Calculations on RhNb$_{6}$Ta [Amm2] with DFT (r2SCAN) yield a shortest Ta–Rh bond length of 2.77 Å and a smallest niobium–niobium separation d$_{min}$ of 2.82 Å.
With DFT (r2SCAN), we obtain for Cu$_{5}$Pd$_{4}$Ta [P$\bar{1}$] a smallest copper–copper separation d$_{min}$ of 2.59 Å, a shortest Ta–Pd bond length of 2.59 Å and a shortest Pd–Cu bond length of 2.62 Å.
Calculations on Cu4Ag [Pmmn] with DFT (r2SCAN) yield a smallest copper–copper separation d$_{min}$ of 2.48 Å and a shortest Cu–Ag bond length of 2.68 Å.
With DFT (r2SCAN), we obtain for Fe$_{5}$Mn$_{2}$Cr [I4/mmm] a shortest Cr–Fe bond length of 2.52 Å, a smallest iron–iron separation d$_{min}$ of 2.52 Å and a shortest Mn–Fe bond length of 2.52 Å.
Calculations on GaMg$_{16}$Ba$_{2}$ [R3m] with DFT (r2SCAN) yield a shortest Mg–Ga bond length of 2.90 Å, a smallest magnesium–magnesium separation d$_{min}$ of 3.02 Å, a shortest Ba–Ga bond length of 3.55 Å and a shortest Ba–Mg bond length of 3.75 Å.
With DFT (r2SCAN), we obtain for AgPd [C2/m] a smallest palladium–palladium separation d$_{min}$ of 2.78 Å and a shortest Pd–Ag bond length of 2.81 Å.
Calculations on GaCo$_{4}$La$_{4}$ [C2/m] with DFT (r2SCAN) yield a smallest cobalt–cobalt separation d$_{min}$ of 2.33 Å, a shortest Co–Ga bond length of 2.50 Å and a shortest La–Co bond length of 2.87 Å.
With DFT (r2SCAN), we obtain for InVRh$_{2}$ [I4/mmm] a shortest Rh–In bond length of 2.72 Å and a shortest Rh–V bond length of 2.72 Å.
Calculations on La8Ru2Rh3 [C2/m] with DFT (r2SCAN) yield a shortest La–Ru bond length of 2.67 Å and a shortest La–Rh bond length of 2.78 Å.
Calculations on RhNiCoV [Pmmm] with DFT (r2SCAN) yield a shortest Co–Ni bond length of 2.55 Å and a shortest V–Rh bond length of 2.55 Å.
With DFT (r2SCAN), we obtain for Mg2TiAu3 [P4/mmm] a shortest Ti–Au bond length of 2.82 Å and a shortest Mg–Au bond length of 2.83 Å.
Calculations on C$_{6}$H$_{18}$Cl$_{2}$N$_{2}$O$_{4}$ [P1] with r²SCAN+rVV10 yield a shortest H–O bond length of 0.98 Å, a shortest H–N bond length of 1.03 Å, a shortest C–H bond length of 1.09 Å, a shortest C–O bond length of 1.22 Å and a shortest H–Cl bond length of 1.97 Å.